Simulation summary

potassium molybdenum sulfide KMo₆S₆ in P6̄, hexagonal; r²SCAN+rVV10; spin polarisation of the current, negative for the minority spin 0.0 %; root-mean-square Fermi velocity 3.19 10⁵ m/s; lowest plasma frequency of any direction 0.32 eV; resistivity times mean free path 61.4 10⁻¹⁶ Ω m²; resistivity times mean free path, along the best axis 21.6 10⁻¹⁶ Ω m²; resistivity times mean free path, along the worst axis 788.5 10⁻¹⁶ Ω m²
lithium strontium nickel nitride LiSrNi₂N₂ in Amm2, orthorhombic; r²SCAN+rVV10; spin polarisation of the current, negative for the minority spin 0.0 %; root-mean-square Fermi velocity 6.44 10⁵ m/s; lowest plasma frequency of any direction 1.07 eV; resistivity times mean free path 12.4 10⁻¹⁶ Ω m²; resistivity times mean free path, along the best axis 4.3 10⁻¹⁶ Ω m²; resistivity times mean free path, along the worst axis 271.6 10⁻¹⁶ Ω m²
Mg7Ge4 in P-43m; r2SCAN; spin polarisation of the current, negative for the minority spin 0.0 %; lowest plasma frequency of any direction 3.46 eV; highest plasma frequency of any direction 3.46 eV; resistivity times mean free path 19.5 10⁻¹⁶ Ω m²; resistivity times mean free path, along the best axis 19.5 10⁻¹⁶ Ω m²; resistivity times mean free path, along the worst axis 19.5 10⁻¹⁶ Ω m²
potassium copper phosphide KCu₄P₂ in P6₃/mmc, hexagonal; r²SCAN+rVV10; spin polarisation of the current, negative for the minority spin 0.0 %; root-mean-square Fermi velocity 6.85 10⁵ m/s; lowest plasma frequency of any direction 0.25 eV; resistivity times mean free path 21.1 10⁻¹⁶ Ω m²; resistivity times mean free path, along the best axis 14.1 10⁻¹⁶ Ω m²; highest plasma frequency of any direction 5.04 eV
Li₅Ir₂ intermetallic in P4/mbm, tetragonal; r²SCAN+rVV10; spin polarisation of the current, negative for the minority spin 0.0 %; root-mean-square Fermi velocity 7.49 10⁵ m/s; lowest plasma frequency of any direction 1.59 eV; resistivity times mean free path 17.9 10⁻¹⁶ Ω m²; resistivity times mean free path, along the best axis 7.2 10⁻¹⁶ Ω m²; resistivity times mean free path, along the worst axis 68.9 10⁻¹⁶ Ω m²
iridium gallium silicide Ir₂GaSi in Fm3̄m, cubic; r2SCAN; spin polarisation of the current, negative for the minority spin 39 %; lowest plasma frequency of any direction 6.45 eV; highest plasma frequency of any direction 6.45 eV; resistivity times mean free path 10.0 10⁻¹⁶ Ω m²; resistivity times mean free path, along the best axis 10.0 10⁻¹⁶ Ω m²; resistivity times mean free path, along the worst axis 10.0 10⁻¹⁶ Ω m²
calcium tin nitride Ca₃SnN in Pnma, orthorhombic; r²SCAN+rVV10; spin polarisation of the current, negative for the minority spin 0.0 %; root-mean-square Fermi velocity 9.85 10⁵ m/s; lowest plasma frequency of any direction 0.30 eV; resistivity times mean free path 61.3 10⁻¹⁶ Ω m²; resistivity times mean free path, along the best axis 20.9 10⁻¹⁶ Ω m²; highest plasma frequency 5.24 eV
BaPdBi₂ intermetallic in Cmcm, orthorhombic; r2SCAN; spin polarisation of the current, negative for the minority spin 0.0 %; lowest plasma frequency of any direction 2.14 eV; highest plasma frequency of any direction 4.20 eV; resistivity times mean free path 30.4 10⁻¹⁶ Ω m²; resistivity times mean free path, along the best axis 19.5 10⁻¹⁶ Ω m²; resistivity times mean free path, along the worst axis 69.1 10⁻¹⁶ Ω m²
Ba3NTe in P63/mmc; PBE; spin polarisation of the current, negative for the minority spin 23 %; ratio of the highest to the middle plasma frequency 1.0
palladium indium sulfide Pd₅InS in P4/mmm, tetragonal; r2SCAN; spin polarisation of the current, negative for the minority spin 0.0 %
CaPtAl intermetallic in Pnma, orthorhombic; r2SCAN; spin polarisation of the current, negative for the minority spin 0.0 %; lowest plasma frequency of any direction 2.98 eV; highest plasma frequency of any direction 5.23 eV; resistivity times mean free path 16.5 10⁻¹⁶ Ω m²; resistivity times mean free path, along the best axis 10.1 10⁻¹⁶ Ω m²; resistivity times mean free path, along the worst axis 35.3 10⁻¹⁶ Ω m²
niobium gallium nitride Nb₃GaN in Cmcm, orthorhombic; r2SCAN; spin polarisation of the current, negative for the minority spin 0.0 %; lowest plasma frequency of any direction 3.02 eV; highest plasma frequency of any direction 4.85 eV; resistivity times mean free path 16.1 10⁻¹⁶ Ω m²; resistivity times mean free path, along the best axis 10.5 10⁻¹⁶ Ω m²; resistivity times mean free path, along the worst axis 22.4 10⁻¹⁶ Ω m²